Calculated properties

Task: estimate the B2GP-PLYP-D3(BJ)//ωB97X-D3(BJ) result for the gas-phase dissociative ionization e⁻ + Sn(OH)(OiPr) → Sn(OiPr) + OH⁺ + 2 e⁻ (remark: not checked against measurements).
Answer: thermodynamic threshold (T = 0 K) 17.01 eV

Q: What does PBE0-D3(BJ)//ωB97X-D3(BJ) give for the SiH3⁺ + SiH3⁻ channel in electron-impact dissociation of gas-phase Si2H6 (remark: not checked against measurements)?
A: The thermodynamic threshold (T = 0 K) is 10.07 eV.

Task: estimate the r2SCAN-D4//ωB97X-D3(BJ) result for the gas-phase ion-pair formation e⁻ + InMe(hfac) → In(hfac)⁻ + CH3⁺ + e⁻ (hfac: hexafluoroacetylacetonato) (remark: not checked against measurements).
Answer: thermodynamic threshold (T = 0 K) 9.10 eV

Task: estimate the CCSD(T)//ωB97X-D3(BJ) result for the gas-phase ion-pair formation e⁻ + GaMeCl2 → GaMeCl⁺ + Cl⁻ + e⁻ (remark: not checked against measurements).
Answer: thermodynamic threshold (T = 0 K) 7.88 eV

Task: estimate the ωB97M-V//ωB97X-D3(BJ) result for the gas-phase dissociative electron attachment e⁻ + InH2I → InH2 + I⁻ (remark: not checked against measurements).
Answer: thermodynamic threshold (T = 0 K) 0.08 eV

Task: estimate the CCSD(T)//ωB97X-D3(BJ) result for the gas-phase dissociative ionization e⁻ + EtNH2 → C2H5 + NH2⁺ + 2 e⁻ (parent molecule: ethylamine).
Answer: thermodynamic threshold (T = 0 K) 14.69 eV

Task: estimate the ωB97M-V//ωB97X-D3(BJ) result for dissociative electron capture by gaseous Ru(CO)(N2) to form the Ru(N2)⁻ anion and neutral CO (remark: not checked against measurements; spin-contaminated).
Answer: thermodynamic threshold (T = 0 K) 1.39 eV

Task: estimate the PBE0-D3(BJ)//ωB97X-D3(BJ) result for the F⁻ + TeF3⁺ ion-pair channel of gas-phase TeF4 under electron impact (remark: not checked against measurements).
Answer: thermodynamic threshold (T = 0 K) 9.53 eV

Q: What does ωB97M-V//ωB97X-D3(BJ) give for F atom elimination from IF4 upon gas-phase electron capture to leave the IF3⁻ anion (remark: not checked against measurements)?
A: The thermodynamic threshold (T = 0 K) is -0.87 eV.

Q: What does CCSD(T)//ωB97X-D3(BJ) give for the gas-phase dissociative ionization e⁻ + HfMeCl3 → HfCl3 + CH3⁺ + 2 e⁻ (remark: not checked against measurements)?
A: The thermodynamic threshold (T = 0 K) is 13.14 eV.

Task: estimate the B2GP-PLYP-D3(BJ)//ωB97X-D3(BJ) result for the gas-phase dissociative electron attachment e⁻ + MoSCl → MoCl⁻ + S (remark: not checked against measurements; a ground state's spin is unsure).
Answer: thermodynamic threshold (T = 0 K) 3.42 eV

Task: estimate the CCSD(T)//ωB97X-D3(BJ) result for I⁺ fragment ion production via e⁻ + YCl2I → YCl2 + I⁺ + 2e⁻ in the gas phase (remark: not checked against measurements; includes a large, rough spin-orbit shift).
Answer: thermodynamic threshold (T = 0 K) 14.08 eV

Task: estimate the B2GP-PLYP-D3(BJ)//ωB97X-D3(BJ) result for the WFCl⁺ + Cl + 2e⁻ channel in electron ionization of gaseous WFCl2 (remark: not checked against measurements).
Answer: thermodynamic threshold (T = 0 K) 12.48 eV

Q: What does r2SCAN-D4//ωB97X-D3(BJ) give for I⁺ fragment ion production via e⁻ + CaI2 → CaI + I⁺ + 2e⁻ in the gas phase (remark: not checked against measurements)?
A: The thermodynamic threshold (T = 0 K) is 14.11 eV.

Q: What does ωB97M-V//ωB97X-D3(BJ) give for the gas-phase dissociative electron attachment e⁻ + GeF4(py) → GeF3(py) + F⁻ (py: pyridine) (remark: not checked against measurements)?
A: The thermodynamic threshold (T = 0 K) is 1.99 eV.

Task: estimate the CCSD(T)//ωB97X-D3(BJ) result for the gas-phase dissociative electron attachment e⁻ + Si(iPr)F2 → Si(iPr)F + F⁻ (remark: not checked against measurements).
Answer: thermodynamic threshold (T = 0 K) 1.87 eV